Computed values

Q: What does vdW-DF-cx give for Cs₂LiAgBr₂Cl₂ in Pmm2 (remark: doubtful: it includes the strain energy of another functional's geometry)?
A: The mixing energy relative to Cs₂LiAgBr₄ and Cs₂LiAgCl₄ in the P4mm structure is 10.48 meV/atom.